Simulation summary

Crystal  Space group  Case  Functional  Remark  Result
wurtzite GaN  -  Ga antisite on the N site, charge +1, spin 3/2, about C3v symmetry, nucleus: Ga with 4 N at 1.92 to 1.96 Å, 4.94 Å from the atom with the most spin, mean of 3 alike  r2SCAN on HSE06 geometries  -  quadrupole coupling eQVzz/h of ⁶⁹Ga -10.6 MHz; net spin on the atom (in its Voronoi cell) 0.008 electrons
beta-Ga2O3  C2/m, no. 12  Cr-on-Ga substitution, charge 0, spin 3/2, on the Ga site with 6 O at a mean 2.00 Å, about Cs symmetry, nucleus: Ga with 4 O at 1.83 to 1.87 Å, 3.35 Å from the atom with the most spin, mean of 2 alike  r2SCAN on HSE06 geometries  -  quadrupole coupling eQVzz/h of ⁶⁹Ga 14.8 MHz; net spin on the atom (in its Voronoi cell) 0.004 electrons
monoclinic InGaZnO4  P2/m, no. 10  vacancy on the Zn sublattice, Ga and Zn ordered in rows, charge +1, spin 1/2, about C1 symmetry, nucleus: Ga with 5 O at 1.86 to 2.07 Å, 2.88 Å from the atom with the most spin  HSE06  the state is in doubt  quadrupole coupling eQVzz/h of ⁶⁹Ga 31.0 MHz; field-gradient asymmetry η 0.45; net spin on the atom (in its Voronoi cell) -0.001 electrons; net s spin on the atom (in its PAW sphere) -0.002 electrons; net p spin on the atom (in its PAW sphere) -0.003 electrons; net d spin on the atom (in its PAW sphere) 0.001 electrons